Calculated properties

[PBEsol] LaNi2Sn2 in P4/nmm, No. 129, r2SCAN lattice parameters and atomic positions: average Fermi velocity = 4.64 ×10⁵ m/s
[r2SCAN+SOC] YCo2Si2 in I4/mmm, r2SCAN structure: average Fermi velocity = 5.04 ×10⁵ m/s